DFT results

HSE06 predicts that Cl on the O site (ClO) in Mg6 O8 Zr1 (space group Fm-3m, No. 225) (Wyck. 24e, frac. coords [0.24, 0, 0]) (remark: further charges may be stable; The perfect crystal gains by a distortion that a defect or a carrier set off in another calculation, so it is probably unstable at 0 K, and these numbers are for the undistorted form) has a (0/+) donor level above the valence band of 5.52 eV and a (0/+) donor level below the conduction band of 0.70 eV.